formula; symmetry; case; method; remark; result
amorphous indium gallium oxide with an atomic In:Ga ratio of 1:5; -; "In atom (with a share of the trapped electrons; neighbours O at 2.09, 2.11, 2.25 and 2.33 Å; nearest metal Ga at 2.63 Å; 2.56 Å from the defect) at interstitial H (charge -1; as a hydroxyl; nearest metals Ga at 2.4 Å, In at 2.6 Å, Ga at 2.6 Å, Ga at 2.9 Å and In at 3.2 Å)"; HSE06 ΔSCF on r2SCAN geometries; "not checked against measurements; a learned potential made the glass; metals trap two of the electrons, and in HSE06 such forms are almost never as stable as charge +1; includes a lasting rearrangement of the glass; without the cell's charged background, about 0.2 eV higher per unit of positive charge"; ΔE_B(In 3d) with respect to the pristine-film In average -0.46 eV
N vacancy plus F close to the interface between Si3N4 and a polar face of GaN; -; 1.4 Å into the GaN from interface 1, the Ga face, (0001), of GaN against Si3N4; TASK; "one site in one model; shallow levels aren't counted"; "most stable defect charge state with the Fermi energy at the valence-band maximum of GaN 2 e; charge state with the lowest formation energy for E_F at the CBM of GaN 0.00 e"
boron nitride; F-43m, cubic; primary B recoil, bonded to 4 N, 184-atom cell at 0 K, kicked about 3° off [100], 53° from pointing at a bonded neighbour, on a line that passes 0.2 Å from the B atom 3.6 Å ahead; r2SCAN molecular dynamics; not checked against measurements; stored energy E_stored of the relaxed displacement damage from a primary knock-on atom of 35.7 eV 15.49 eV
tantalum disilicide; P6_222, hexagonal; isolated 0.78 nm thick (10-10) slab, 11 atomic layers, both faces Si-terminated and cut 0.66 Å above the next Si layer, 300 K, current along [1-210]; PBEsol on rescaled r2SCAN geometries; not checked against measurements; "G_ball/W 2.93 G₀/nm; specific ballistic conductance G_b/A 0.291 ×10¹⁵ S/m²; ratio of ballistic conductance per cross-sectional area to that of the bulk 0.778; CRTA conductivity divided by the bulk value at identical τ 0.475"
amorphous indium zinc oxide with an atomic In:Zn ratio of 2:1; -; "In atom (bonded to 5 O; 3.77 Å from the defect) at an O vacancy holding two H (charge 0; as two H on metals; the missing O was bonded to 2 In and 2 Zn; nearest metals Zn at 2.1 Å, In at 2.3 Å, In at 2.5 Å, In at 3.0 Å and Zn at 3.3 Å)"; HSE06 on r2SCAN geometries; "such values missed their lab check, which had only other elements; a learned potential made the glass; includes a lasting rearrangement of the glass"; QCC C_Q for In-115 -311 MHz
unsupported (0001)-oriented slab of 6 cation layers from the P-3m1 hexagonal polymorph of La2O3; -; indexed on a 3.9 × 3.9 × 6.1 Å cell, 2×2 cell, bare, doped with 1 Si for La and 1 N for O per 53 Å² cell, dopants in the outermost cation layer; one-shot HSE06 on r2SCAN+rVV10 orbitals and geometries; "the same calculation in r2SCAN+rVV10 missed its lab check; includes a lasting rearrangement of the host"; ΔE_seg of Si from the film centre (favourable if < 0) -1.910 eV per Si
free-standing fluorite (Fm-3m) CeO2(100) slab with 6 cation layers; -; with 1 × (O replaced by 2 F) on each face per 29 Å² cell; one-shot HSE06 on r2SCAN+rVV10 orbitals and geometries; "not checked against measurements; the k-mesh can miss a band edge"; two-surface average ionization energy (IE) 8.48 eV
Ru; Fm-3m; under a constant hydrostatic pressure of 8 GPa, in tension along [100], other stresses relaxed, stress and strain counted from the hydrostatic state; r2SCAN; -; "true stress at 1% tensile strain 3.58 GPa; true stress at 2.5% tensile strain 8.71 GPa; true stress at 5% tensile strain 17.7 GPa; true stress at 7.5% tensile strain 26.3 GPa"
C2H4/β-Ga2O3(010) adsorption system, bare surface; -; coverage 0.73 per nm², intact; r2SCAN+rVV10; "the surface is metastable, as it has a lower form; a bond of the surface opens"; "Q_Bader(adsorbate), net 0.23 e; E_vac(after adsorption) − E_vac(before adsorption) -0.35 eV"
tetragonal strontium titanium oxide; -; Ru_Ti defect, charge -1, spin 1/2, about C4h symmetry, nucleus: Ru with 6 O at 1.99 to 2.03 Å, part of the defect and with the most spin; HSE06; "not checked against measurements; some of the distortion may be the host's own"; "¹⁰¹Ru NQCC (eQV_zz/h) -172 MHz; EFG asymmetry parameter η 0.00"
an extra N atom in amorphous Ir45Ta55; -; mean over cells; r2SCAN; "not checked against measurements; a learned potential made the glass"; "zero-point energy correction to E_sol at the most stable site, N2(g) reference 0.02 eV; quantum zero-point correction to the permeation activation energy from molecular N2 gas -0.01 eV; zero-point vibrational correction to E_a for diffusion -0.03 eV"
As vacancy close to the GaAs(110)/HfO2 interface; -; 7.1 Å into the GaAs from interface 1, the upper (110) face of GaAs against HfO2, at a site bonded to 4 Ga; HSE06; "one site in one model; one charge is only metastable; the defect moves or rebonds away from this site; this method missed its lab check"; "energy of the -1/-2 transition level relative to the valence-band edge of GaAs 1.31 eV; E_C − E_t (-1/-2, GaAs) -0.06 eV; thermodynamic transition level ε(-1/-2) relative to the valence band maximum of amorphous HfO2 4.71 eV; depth of the (-1/-2) defect level below the conduction band edge of amorphous HfO2 0.84 eV"